When Mg5ZnTe6 (P-31m) (-2% uniaxial strain along [0001]) is calculated with HSE06, the lowest optical phonon at the zone centre (negative if imaginary) is 55.45 cm⁻¹. When TiRhCu (C2/c) (+4.5% biaxial strain in the (010) plane, other dimensions held) is calculated with r2SCAN, the lowest optical phonon at the zone centre (negative if imaginary) is 33.31 cm⁻¹. When P3 Pb1 Sb1 Sn2 Zn1 (P1) (ε_biax = -1% in the (100) plane) is calculated with PET-OMAD-S (machine-learned potential), the lowest optical phonon at the zone centre (negative if imaginary) is 50.40 cm⁻¹. When B2 Mo1 (P6_3/mmc) (constrained to the CrB2 lattice) is calculated with PBEsol, the lowest optical phonon at the zone centre (negative if imaginary) is 137.7 cm⁻¹. When GdVO4 (I41/a) is calculated with PBEsol, the lowest optical phonon at the zone centre (negative if imaginary) is 111.1 cm⁻¹. We ran PET-OMat-S (machine-learned potential) on Cd1 Pd5 (Cmmm) and found that its lowest optical phonon at the zone centre (negative if imaginary) is 105.8 cm⁻¹. We ran HSE06+D3(BJ) on Pt2 S4 Se2 Sn1 (P3m1) (uniaxial strain ∥ [1-100]: -3%) and found that its lowest optical phonon at the zone centre (negative if imaginary) is 28.41 cm⁻¹. In the lab, unstrained HfO2 (monoclinic, P21/c) shows a thermal conductivity of 1.14 W/(m K). We ran r2SCAN on monoclinic HfO2 (P21/c) (+3% uniaxial strain along [001]) and found that its lowest optical phonon at the zone centre (negative if imaginary) is 106.4 cm⁻¹, its mean lattice thermal conductivity at 300 K is 10.22 W/(m K) and its mean lattice thermal conductivity at 300 K with a single isotope of each element is 10.26 W/(m K). We ran r2SCAN on Be2ZnSe3 (Cc) (+2.4% biaxial strain in the (001) plane) and found that its lowest optical phonon at the zone centre (negative if imaginary) is 78.20 cm⁻¹, its mean electronic relative permittivity is 5.846 and its long-wavelength refractive index (mean over directions) is 2.418. We ran PBEsol on Al3 Ga2 N5 (R3m) (pressurized to 4 GPa) and found that its lowest optical phonon at the zone centre (negative if imaginary) is 93.48 cm⁻¹, its mean lattice thermal conductivity at 300 K is 134.2 W/(m K), its lattice thermal conductivity across the c axis at 300 K is 162.8 W/(m K) and its mean lattice thermal conductivity at 300 K with a single isotope of each element is 143.8 W/(m K). When F1 Mg1 S1 (C2/m) is calculated with PBEsol, the lowest optical phonon at the zone centre (negative if imaginary) is 102.0 cm⁻¹. We ran PBEsol on Ba1 Cd1 P2 Sr1 (Cmc2_1) and found that its lowest optical phonon at the zone centre (negative if imaginary) is 67.34 cm⁻¹. We ran HSE06 on Ag2 Ge2 La1 Sr1 (P-3m1) and found that its lowest optical phonon at the zone centre (negative if imaginary) is 57.60 cm⁻¹. When Rb2PdF5 (P4/mmm) (at 7.5 GPa) is calculated with HSE12s, the lowest optical phonon at the zone centre (negative if imaginary) is 74.06 cm⁻¹. We ran r2SCAN on Ti6Al3C2N (Cm) (+2.4% biaxial strain in the (010) plane) and found that its lowest optical phonon at the zone centre (negative if imaginary) is 155.4 cm⁻¹. We ran PBEsol on MgY3O (Pmmm) and found that its lowest optical phonon at the zone centre (negative if imaginary) is 102.0 cm⁻¹, its electron-phonon coupling constant λ is 0.391 and its electrons' mean free path at 300 K is 4.921 nm. We ran HSE06 on La1 N1 Rh2 Si2 (I4/mmm) (+4.5% biaxial strain in (100), no Poisson relaxation) and found that its lowest optical phonon at the zone centre (negative if imaginary) is 74.86 cm⁻¹. When Ge1 Si2 (I4_1/amd) is calculated with r2SCAN, the lowest optical phonon at the zone centre (negative if imaginary) is 111.0 cm⁻¹, the mean lattice thermal conductivity at 300 K is 71.56 W/(m K), the lattice thermal conductivity across the c axis at 300 K is 80.84 W/(m K) and the mean lattice thermal conductivity at 300 K with a single isotope of each element is 83.98 W/(m K). We ran HSE06 on Al1 Ga3 N3 Sb1 (P3m1) and found that its lowest optical phonon at the zone centre (negative if imaginary) is 32.81 cm⁻¹. We ran PBEsol on Ag2 O4 Si1 Zn1 (Pc) (uniaxial strain ∥ [001]: -1%) and found that its lowest optical phonon at the zone centre (negative if imaginary) is 37.87 cm⁻¹. When Hf1 Mo1 Se4 (C2/m) is calculated with rVV10, the lowest optical phonon at the zone centre (negative if imaginary) is 71.64 cm⁻¹. When Ge2 Nb1 (I4/mmm) is calculated with rev-vdW-DF2, the lowest optical phonon at the zone centre (negative if imaginary) is 155.1 cm⁻¹. We ran PBEsol on Al1 Mo3 (Cmcm) and found that its lowest optical phonon at the zone centre (negative if imaginary) is 104.8 cm⁻¹, its electron-phonon coupling constant λ is 0.665 and its electrons' mean free path at 300 K is 2.473 nm. We ran r2SCAN on Cu1 In1 Pt2 (Cmmm) and found that its lowest optical phonon at the zone centre (negative if imaginary) is 43.55 cm⁻¹. We ran PBEsol on Al3 Ga1 In1 N5 (R3m) (ε_biax = +1.5% in the (0001) plane) and found that its lowest optical phonon at the zone centre (negative if imaginary) is 74.87 cm⁻¹, its mean lattice thermal conductivity at 300 K is 66.93 W/(m K), its lattice thermal conductivity across the c axis at 300 K is 87.78 W/(m K) and its mean lattice thermal conductivity at 300 K with a single isotope of each element is 68.49 W/(m K). We ran MACE-MPA-0 (machine-learned potential) on Al4 Cu4 Mo3 V1 (I4mm) (pressurized to 16 GPa) and found that its lowest optical phonon at the zone centre (negative if imaginary) is -35.89 cm⁻¹. When Al2Se5 (I4/m) is calculated with PBEsol, the lowest optical phonon at the zone centre (negative if imaginary) is 99.00 cm⁻¹, the mean electronic relative permittivity is 10.24, the mean linear thermal expansion coefficient at 300 K is 10.90 10⁻⁶/K, the thermal expansion coefficient across the c axis at 300 K is 11.45 10⁻⁶/K, the thermal expansion coefficient along the c axis at 300 K is 9.826 10⁻⁶/K and the mean Grüneisen parameter at 300 K is 0.509. We ran PBEsol on As2 Ga3 N1 (P3m1) and found that its lowest optical phonon at the zone centre (negative if imaginary) is 40.12 cm⁻¹. We ran r2SCAN on Cd4 Mg1 O5 (I-4) and found that its lowest optical phonon at the zone centre (negative if imaginary) is 80.11 cm⁻¹. We ran r2SCAN+rVV10 on Mo1 Pt1 Se4 (P-6m2) and found that its lowest optical phonon at the zone centre (negative if imaginary) is 21.28 cm⁻¹. We ran HSE06 on S1 Te1 Zn2 (P3m1) (ε_biax = +1.2% in the (11-20) plane) and found that its lowest optical phonon at the zone centre (negative if imaginary) is 30.14 cm⁻¹. When Mg2ZnCdHf2O8 (Imm2) (on the lattice of Mg2ZnCdPt2O8) is calculated with HSE06, the lowest optical phonon at the zone centre (negative if imaginary) is 73.11 cm⁻¹.